Formula & System & Functional & Remark & Result \\
\hline
amorphous Al2O3 with 7.2 OH per nm² & reaction Mo(cht)(CO)3 → Mo(cht)(CO)2* + CO (Mo(cht)(CO)3 = tricarbonyl(cycloheptatriene)molybdenum) at a full inhibitor layer of acetic acid (bound by AcOH + OH* → C2H3O2* + H2O; 5.4 per nm²), 1.11 nm² cell, gas at 10 Pa & transition-state theory on HSE06-D3(BJ)//r2SCAN+rVV10 & not checked against measurements; a surface atom is drawn up, over an unknown barrier; from a constrained structure, not a true saddle; one patch of a glass that a learned potential made; the reference layer relaxed to a lower form; the slab has a lower form; with estimated vibrations & log k (base 10, k in s⁻¹) for the surface reaction from the adsorbed state at 250 °C -25.8 \\
amorphous SiO2 surface with an OH density of 4.1 nm⁻² & reaction O-[C3H9Si]* + MoO2Cl2 → O-MoO2Cl* + [C3H9Si]Cl at a full inhibitor layer of hexamethyldisilazane (bound by SiMe3(NHSiMe3) + H* → SiC3H9* + SiC3H11N; 2.8 per nm²), less one molecule per cell,, 1.45 nm² cell, gas at 10 Pa & transition-state theory on ωB97M-V//r2SCAN+rVV10 & not checked against measurements; one patch of a glass that a learned potential made; the slab has a lower form; with estimated vibrations & log k (base 10, k in s⁻¹) for the surface reaction from the adsorbed state at 400 °C 2.6 \\
amorphous HfO2 surface with an OH density of 6.7 nm⁻² & reaction [C6H5N]H* + Hf(NMe2)4 → [C6H5N]Hf(NMe2)3* + HNMe2 (Hf(NMe2)4 = tetrakis(dimethylamido)hafnium) at a full inhibitor layer of aniline (bound by aniline + OH* → C6H6N* + H2O; 4.2 per nm²), less one molecule per cell,, 1.19 nm² cell, gas at 10 Pa & transition-state theory on HSE06-D3(BJ)//r2SCAN+rVV10 & not checked against measurements; one patch of a glass that a learned potential made; with estimated vibrations & log k (base 10, k in s⁻¹) for the surface reaction from the adsorbed state at 250 °C -3.8 \\
amorphous Si3N4 with 4.3 NH2 and 4.3 NH per nm² & reaction [C2F3O2]* + Hf(NMe2)4 → NMe2* + [C2F3O2]Hf(NMe2)3 (Hf(NMe2)4 = tetrakis(dimethylamido)hafnium) at a full inhibitor layer of CF3COOH (bound by CF3COOH + NH2* → C2O2F3* + NH3; 3.4 per nm²), less one molecule per cell,, 1.16 nm² cell, gas at 10 Pa & transition-state theory on ωB97M-V//r2SCAN+rVV10 & not checked against measurements; an unconfirmed saddle; its edge-sharing tetrahedra may be unusually reactive; one patch of a glass that a learned potential made; the slab has a lower form; with estimated vibrations & log k (base 10, k in s⁻¹) for the surface reaction from the adsorbed state at 250 °C -10.5 \\
clean Cu(111) & reaction [C4H9S]* + Ru(dmbd)(CO)3 → [C4H9S]Ru(dmbd)(CO)2* + CO (Ru(dmbd)(CO)3 = tricarbonyl(2,3-dimethylbutadiene)ruthenium) at a full inhibitor layer of butanethiol (bound by BuSH → C4H9S* + ½ H2; 6.1 per nm²), 1.48 nm² cell, gas at 10 Pa & transition-state theory on rev-vdW-DF2//r2SCAN+rVV10 & not checked against measurements; from a constrained structure, not a true saddle; with estimated vibrations & log k (base 10, k in s⁻¹) for the surface reaction from the adsorbed state at 250 °C -63.8 \\